First-principles data

At the HSE06 level, a Ga–Hf defect pair (Ga_Al–Hf_Al) in wurtzite AlN (P63mc) (charge 0, spin 1/2, about C1 symmetry, nucleus: Al with 4 N at 1.90 to 1.92 Å, 2.98 Å from the atom with the most spin) shows a quadrupole coupling constant CQ(²⁷Al) of -1.81 MHz, an EFG asymmetry parameter η of 0.59, a N↑ − N↓ in the atom's Voronoi cell of 0.124 electrons, a PAW-sphere s spin population of the atom of 0.001 electrons, a p contribution to the site's PAW-sphere spin magnetisation of 0.014 electrons and a d-orbital spin population in the atom's PAW sphere of 0.013 electrons. According to r2SCAN on HSE06 geometries, a La–Zr defect pair (La_Al–Zr_Al) in α-Al2O3 (R-3c) (charge -1, spin 1, about C1 symmetry, nucleus: Al with 6 O at 1.85 to 2.01 Å, 3.47 Å from the atom with the most spin) has a quadrupole coupling constant CQ(²⁷Al) of -5.71 MHz and a N↑ − N↓ in the atom's Voronoi cell of 0.003 electrons.